DFT results

With PET-OMAD-S (machine-learned potential), we obtain for the (110) surface of HfTi2N3 (I4/mmm) (8.7 Å film) a surface energy per unit area of 1.34 J/m^2. Calculations on the (100) face of TiVGeSi$_{3}$ (C2, No. 5) (film thickness 8.3 Å) with DFT (PBE) yield a surface energy per unit area of 1.73 J/m^2. With PET-OMAD-S (machine-learned potential), we obtain for the (100) face of HfVSi (P4/nmm, No. 129) (film thickness 9.1 Å) a surface energy per unit area of 2.62 J/m^2. Calculations on the (100) surface of MoRuAl4 (Cmmm) (9.1 Å film) with DFT (PBE) yield a surface energy per unit area of 1.55 J/m^2. Calculations on the (110) surface of CrZrN2 (P4/mmm) (6.6 Å film) with DFT (PBEsol) yield a surface energy per unit area of 1.34 J/m^2. With BLYP, we obtain for the (010) surface of NbW (Cmmm) (11.4 Å film) (remark: doubtful: it includes the strain energy of another functional's geometry) a surface energy per unit area of 2.14 J/m^2. Calculations on the (11-20) surface of In2CO (P3m1) (7.4 Å film) with DFT (PBE) yield a surface energy per unit area of 0.86 J/m^2. Calculations on the (111) surface of W3Ag (Pm-3m) (9.2 Å film) with BLYP (remark: doubtful: it includes the strain energy of another functional's geometry) yield a surface energy per unit area of 1.78 J/m^2. Measurements on W (Im-3m) find a mean surface energy of 2.9 J/m² (crystal-vapor). Calculations on the (111) surface of W (Im-3m) (6.4 Å film) with DFT-LDA (remark: doubtful: it includes the strain energy of another functional's geometry) yield a surface energy per unit area of 4.13 J/m^2. Measurements on Sn (I41/amd) find a mean surface energy of 0.68 J/m² (at the melting point). Calculations on the (100) surface of beta-Sn (I41/amd) (8.9 Å film) with PET-OMat-S (machine-learned potential) yield a surface energy per unit area of 0.36 J/m^2. With DFT (PBE), we obtain for the (100) face of permingeatite (Cu$_{3}$SbSe$_{4}$) (film thickness 14.3 Å) a surface energy per unit area of 0.49 J/m^2. Calculations on the (110) face of Mo$_{5}$As$_{4}$ (I4/m, No. 87) (film thickness 13.7 Å) with PET-OMat-S (machine-learned potential) yield a surface energy per unit area of 0.83 J/m^2. Calculations on the (010) surface of W3MoSi8 (Immm) (7.8 Å film) with PET-MAD-S 1.6 (machine-learned potential) yield a surface energy per unit area of 2.14 J/m^2. With PET-OMAD-S (machine-learned potential), we obtain for the (11-20) face of ordered In$_{0.25}$Ga$_{0.5}$Sc$_{0.25}$N (P3m1, No. 156) (film thickness 6.7 Å) a surface energy per unit area of 1.40 J/m^2. With DFT (PBE), we obtain for the (110) surface of Li4BaN2 (I41/amd) (5.4 Å film) (remark: doubtful: it includes the strain energy of another functional's geometry) a surface energy per unit area of 0.94 J/m^2. Calculations on the (010) face of Ti$_{3}$MoN$_{2}$ (Imm2, No. 44) (film thickness 8.3 Å) with PET-MAD-S 1.6 (machine-learned potential) yield a surface energy per unit area of 2.27 J/m^2. Calculations on the (11-20) face of ordered MgS$_{0.5}$Se$_{0.5}$ (P3m1, No. 156) (film thickness 10.3 Å) with DFT (PBE) yield a surface energy per unit area of 0.47 J/m^2. With DFT-LDA, we obtain for the (11-20) surface of VSiC2 (P3m1) (6.2 Å film) (remark: doubtful: it includes the strain energy of another functional's geometry) a surface energy per unit area of 2.63 J/m^2. Calculations on the (100) face of LuZrSb (I4/mmm, No. 139) (film thickness 6.4 Å) with PET-OMat-S (machine-learned potential) yield a surface energy per unit area of 1.17 J/m^2. With DFT (PBEsol), we obtain for the (110) face of B2 CoAl (Pm-3m, No. 221) (film thickness 10.0 Å) a surface energy per unit area of 2.43 J/m^2. Calculations on the (010) face of Fe$_{3}$CoPdNi (Amm2, No. 38) (film thickness 7.1 Å) with r2SCAN+rVV10 (remark: doubtful: it includes the strain energy of another functional's geometry) yield a surface energy per unit area of 2.51 J/m^2. Experiment gives SiO2 (amorphous) a mean surface energy of 0.26 J/m² (296 K, total surface energy (enthalpy), heat of solution). Calculations on the (110) face of orthorhombic tridymite (SiO$_{2}$) (C222$_{1}$, No. 20) (film thickness 4.4 Å) with DFT (PBEsol) yield a surface energy per unit area of 0.55 J/m^2. With DFT-LDA, we obtain for the (110) face of MgCuSn (F-43m, No. 216) (film thickness 8.7 Å) (remark: doubtful: it includes the strain energy of another functional's geometry) a surface energy per unit area of 1.12 J/m^2. With vdW-DF-cx, we obtain for the (110) face of Hf$_{5}$CN$_{4}$ (I4/m, No. 87) (film thickness 15.3 Å) (remark: doubtful: it includes the strain energy of another functional's geometry) a surface energy per unit area of 2.60 J/m^2. Calculations on the (001) surface of AgP2 (P21/c) (18.1 Å film) with PET-OMat-S (machine-learned potential) yield a surface energy per unit area of 0.85 J/m^2. With DFT (PBE), we obtain for the (001) face of rocksalt ZrN (film thickness 9.2 Å) a surface energy per unit area of 1.44 J/m^2. With r2SCAN meta-GGA, we obtain for the (010) face of Ta$_{3}$CN$_{2}$ (Amm2, No. 38) (film thickness 13.8 Å) (remark: doubtful: it includes the strain energy of another functional's geometry) a surface energy per unit area of 3.27 J/m^2. With DFT (PBEsol), we obtain for the (001) surface of Co2SbAsSe2 (P21) (17.4 Å film) a surface energy per unit area of 1.06 J/m^2. With DFT (PBE), we obtain for the (010) surface of HfMoSi (Pnma) (6.9 Å film) (remark: doubtful: it includes the strain energy of another functional's geometry) a surface energy per unit area of 2.58 J/m^2. Experiment gives the (110) surface of InAs (F-43m) a surface energy of 0.43 J/m² (single crystal, (110) face, indentation). With PET-MAD-S 1.6 (machine-learned potential), we obtain for the (110) surface of zinc-blende InAs (F-43m) (8.8 Å film) a surface energy per unit area of 0.56 J/m^2. Calculations on the (110) face of chalcopyrite CuAlS$_{2}$ (film thickness 3.7 Å) with r2SCAN meta-GGA yield a surface energy per unit area of 0.51 J/m^2. Calculations on the (010) face of In$_{3}$Al$_{2}$GaN$_{6}$ (Cm, No. 8) (film thickness 10.0 Å) with DFT (PBEsol) yield a surface energy per unit area of 1.58 J/m^2.